First-principles data

Crystal & Space group & expt. & Theory & Result \\
\hline
LaRu₂GeAs & I4mm & - & r²SCAN & theoretical density 8.66 g/cc; decomposition energy ΔEd (compound minus competing phases) 15 meV atom⁻¹; cohesive energy per atom 5.48 eV per atom; electronic DOS g(EF) 0.46 per eV per atom \\
monoclinic BaBiO3 & C2/m & BaBiO3 (orthorhombic): density = 7.88 g/cm³ & r²SCAN+rVV10 & theoretical density 7.99 g/cc; cohesive energy per atom 4.74 eV per atom \\
Cu₂Ga₂Te₃S & Fmm2 & - & r²SCAN+rVV10 & theoretical density 5.77 g/cc; decomposition energy ΔEd (compound minus competing phases) 38 meV atom⁻¹; cohesive energy per atom 3.49 eV per atom \\
MoPoSe₂ & P6̄m2 & - & r²SCAN+rVV10 & theoretical density 7.73 g/cc; cohesive energy per atom 3.91 eV per atom; electronic DOS g(EF) 0.342 per eV per atom \\
CaPbBi₂ & P4/mmm & - & r²SCAN+rVV10 & theoretical density 9.18 g/cc; decomposition energy ΔEd (compound minus competing phases) 44 meV atom⁻¹; cohesive energy per atom 3.03 eV per atom; electronic DOS g(EF) 0.56 per eV per atom \\
LiSrLaI₆ & P3̄1c & - & r²SCAN & theoretical density 4.28 g/cc; cohesive energy per atom 3.36 eV per atom \\
YRhB₄ & Cmmm & - & r²SCAN & theoretical density 6.38 g/cc; decomposition energy ΔEd (compound minus competing phases) 6 meV atom⁻¹; cohesive energy per atom 6.39 eV per atom; electronic DOS g(EF) 0.21 per eV per atom \\
CaCoN & P4₂/mmc & - & r²SCAN & theoretical density 4.20 g/cc; cohesive energy per atom 4.58 eV per atom \\
Na₂(NO₂)(NO₃) & P1 & - & r²SCAN & theoretical density 2.21 g/cc; decomposition energy ΔEd (compound minus competing phases) 28 meV atom⁻¹; cohesive energy per atom 3.84 eV per atom \\
Nb₂Zn₅Ga & I4/mmm & - & r²SCAN & theoretical density 8.12 g/cc; decomposition energy ΔEd (compound minus competing phases) -18 meV atom⁻¹; cohesive energy per atom 3.16 eV per atom; electronic DOS g(EF) 0.23 per eV per atom \\
Ba8Hf7TiO24 & Amm2 & - & r²SCAN & theoretical density 8.00 g/cc; decomposition energy ΔEd (compound minus competing phases) 1 meV atom⁻¹; cohesive energy per atom 6.96 eV per atom \\
In₂(NO₂)Cl₅ & Amm2 & - & rev-vdW-DF2 & theoretical density 3.21 g/cc \\